Calculated properties

zinc-blende InSb (space group #216), C_i; HSE06 hybrid DFT (remark: an unsure finite-size correction; a lower state may be missing; spin-orbit coupling matters here, and is left out; this method missed its lab check); donor level (+1/0) above Ev 0.36 eV; donor level (+1/0) below Ec 0.00 eV
β-Ga2O3 (space group #12), F_O–V_Ga center, on the Ga site with 4 O neighbours at a mean 1.84 Å and the O site with 3 Ga neighbours at a mean 1.91 Å, net spin 3 μB at charge +1 and 2 μB at charge 0, in a metastable form at charge 0; r2SCAN meta-GGA (remark: the spin is unsure; this method missed its lab check); donor level (+1/0) above Ev 0.32 eV; donor level (+1/0) below Ec 2.71 eV
HfSiO4 (space group I41/amd), N on O's site, net spin 0 μB at charge +5 and 1 μB at charge +4, in a metastable form at charge +4; HISS (remark: it has rearranged away from the named sites; the same atoms are lower as another defect; an unsure charge correction; this method missed its lab check); transition level (+5/+4) above Ev 2.46 eV; transition level (+5/+4) below Ec 5.75 eV
A-type La2O3, Ta_i; DD-RSH-CAM (remark: a lower state may be missing; spin-orbit coupling matters here, and is left out; less sure for a partly filled d or f shell; r2SCAN misplaces the host's 4f levels; the host's gap may be too wide; this method missed its lab check); donor level (+1/0) above Ev 5.04 eV; donor level (+1/0) below Ec 1.19 eV
CdI2-type HfS2, Bi_S; DD-RSH-CAM (remark: spin-orbit coupling matters here, and is left out; a charge may not be stable; this method missed its lab check); donor level (+1/0) above Ev 1.38 eV; donor level (+1/0) below Ec 0.68 eV; acceptor level (0/−1) above Ev 1.47 eV; acceptor level (0/−1) below Ec 0.59 eV
triclinic ordered GeSe0.25S0.75 (space group #2), Mo_i, an ordered alloy; HSE06 hybrid DFT (remark: a lower state may be missing; less sure for a partly filled d or f shell; this method missed its lab check); transition level (+2/0) above Ev 0.87 eV; transition level (+2/0) below Ec 0.77 eV; transition level (0/−2) above Ev 1.23 eV; transition level (0/−2) below Ec 0.41 eV
ceria (CeO2), Cr_Ce; HSE06 hybrid DFT (remark: a charge may not be stable; less sure for a partly filled d or f shell; r2SCAN misplaces the host's 4f levels; the host's gap may be too narrow; this method missed its lab check); transition level (+2/0) above Ev 1.79 eV; transition level (+2/0) below Ec 1.84 eV
hexagonal BN, As_i; G0W0 from r2SCAN + r2SCAN+rVV10 relaxation energies (remark: a lower state may be missing; an unsure finite-size correction; the host's gap may be too narrow; not converged with the cell's size; not checked against measurements); transition level (−1/−3) above Ev 5.22 eV
monoclinic ZrO2, Tc_Zr, net spin 2 μB at charge +1 and 3 μB at charge 0; DD-r2SCAN; donor level (+1/0) above Ev 2.13 eV; donor level (+1/0) below Ec 3.88 eV
zinc-blende CdTe, V_Cd, net spin 1 μB at charge -1 and 0 μB at charge -2; DD-r2SCAN (remark: one charge is never the lowest (negative U)); double acceptor level (−1/−2) above Ev 0.55 eV; double acceptor level (−1/−2) below Ec 1.25 eV
cubic ordered Mg0.75Cd0.25Te (space group #215), Zn_Mg, an ordered alloy; DD-RSH-CAM (remark: spin-orbit coupling matters here, and is left out; a charge may not be stable); transition level (+2/0) above Ev 0.12 eV; transition level (+2/0) below Ec 3.23 eV
monoclinic HfO2 (space group P21/c), Lu on Hf's site next to Lu on Hf's site, net spin 1 μB at charge -1 and 0 μB at charge -2, in a metastable form at charge -2; r2SCAN meta-GGA (remark: one charge is never the lowest (negative U); the pair isn't bound at some charges; this method missed its lab check); double acceptor level (−1/−2) above Ev 0.35 eV; double acceptor level (−1/−2) below Ec 4.24 eV
α-Al2O3, C_Al–Ga_Al center, in its lowest form at each charge; HSE06 hybrid DFT (remark: not checked against measurements); double donor level (+2/+1) above Ev 0.65 eV; pressure coefficient of ε(+2/+1) − EV -9 meV/GPa; d(EC − ET)/dp, +2/+1 level 60 meV/GPa
c-In2O3, N_O–Si_In center, in its lowest form at each charge; DD-r2SCAN (remark: not checked against measurements); transition level (+4/+3) above Ev 1.44 eV; pressure coefficient of ε(+4/+3) − EV -60 meV/GPa; d(EC − ET)/dp, +4/+3 level 95 meV/GPa
zircon (ZrSiO4), Pd_i; r2SCAN with HSE06 band edges (remark: a lower state may be missing; less sure for a partly filled d or f shell; an unsure finite-size correction; the host's gap may be too narrow); transition level (+4/+3) above Ev 0.67 eV; transition level (+4/+3) below Ec 5.78 eV; triple donor level (+3/+2) above Ev 1.36 eV; triple donor level (+3/+2) below Ec 5.09 eV
4H-SiC, P_i; DD-RSH-CAM (remark: a lower state may be missing; the guest may have taken a host atom's site; an unsure finite-size correction; this method missed its lab check); transition level (+5/+3) above Ev 0.61 eV; transition level (+5/+3) below Ec 2.73 eV
wurtzite GaN, Cd_Ga–Mg_Ga center, in its lowest form at each charge; r2SCAN meta-GGA (remark: the pair may not be bound; not checked against measurements); double acceptor level (−1/−2) above Ev 0.78 eV; pressure coefficient of ε(-1/-2) − EV 4 meV/GPa; d(EC − ET)/dp, -1/-2 level 31 meV/GPa
cubic Y2O3 (space group #206), vanadium on the Y site, in its lowest form at each charge; DD-r2SCAN (remark: not checked against measurements); acceptor level (0/−1) above Ev 4.73 eV; pressure coefficient of ε(0/-1) − EV 47 meV/GPa; d(EC − ET)/dp, 0/-1 level -18 meV/GPa
diamond cubic Si, Au_Si–C_Si center, in its lowest form at each charge; HSE06 hybrid DFT (remark: the spin is unsure); acceptor level (0/−1) above Ev 0.61 eV; pressure coefficient of ε(0/-1) − EV 3 meV/GPa; d(EC − ET)/dp, 0/-1 level -20 meV/GPa
zinc-blende Si0.5Ge0.5, B_Si–V_Si center, an ordered alloy, net spin 0 μB at charge +1 and 1 μB at charge 0; DD-r2SCAN (remark: the same atoms are lower as another defect); donor level (+1/0) above Ev 0.10 eV; donor level (+1/0) below Ec 1.00 eV
cubic ordered Mg0.25Zn0.75Se (space group #215), Mo_i, an ordered alloy; r2SCAN with HSE06 band edges (remark: a lower state may be missing; less sure for a partly filled d or f shell; an unsure finite-size correction; the host's gap may be too narrow); triple donor level (+3/+2) above Ev 0.75 eV; triple donor level (+3/+2) below Ec 1.89 eV
cubic MgO (space group #225), Ga_Mg–Sc_Mg center, in its lowest form at each charge; r2SCAN meta-GGA (remark: not checked against measurements); acceptor level (0/−1) above Ev 5.67 eV; pressure coefficient of ε(0/-1) − EV 26 meV/GPa; d(EC − ET)/dp, 0/-1 level 36 meV/GPa
ordered AlSb0.125As0.875 (space group F-43m, cubic), Br substitutional on As, site 24g of an ordered alloy, 4 Al neighbours, ⟨d⟩ = 2.47 Å; DD-RSH-CAM; transition level (+2/0) above Ev 1.18 eV; transition level (+2/0) below Ec 0.61 eV
cubic ordered InAs0.25P0.75 (space group #215), Br_P, an ordered alloy; DD-RSH-CAM + a hydrogenic model with r2SCAN's band mass; double donor level (+2/+1) above Ev 1.15 eV; double donor level (+2/+1) below Ec 0.03 eV; donor level (+1/0) above Ev 1.18 eV; donor level (+1/0) below Ec 0.00 eV
ordered Hf0.5Zr0.5O2 (space group #7), Ti_Hf, net spin 2 μB at charge +2 and 1 μB at charge +1; HISS (remark: the same atoms are lower as another defect; the host itself traps this carrier about as well; this method missed its lab check); double donor level (+2/+1) above Ev 0.93 eV; double donor level (+2/+1) below Ec 5.57 eV
MgZnO2 (space group Pmc21), Gd on Mg's site, an ordered alloy; r2SCAN with HSE06 band edges + a hydrogenic model with r2SCAN's band mass (remark: the host's gap may be too narrow; this method missed its lab check; 4f levels left out); donor level (+1/0) above Ev 3.78 eV; donor level (+1/0) below Ec 0.08 eV
beta-Si3N4 (space group #176), C_N–V_N center, on the N site with 3 Si neighbours at a mean 1.73 Å and the N site with 3 Si neighbours at a mean 1.74 Å, net spin 0 μB at charge 0 and 1 μB at charge -1; HISS (remark: this method missed its lab check); acceptor level (0/−1) above Ev 4.12 eV; acceptor level (0/−1) below Ec 2.51 eV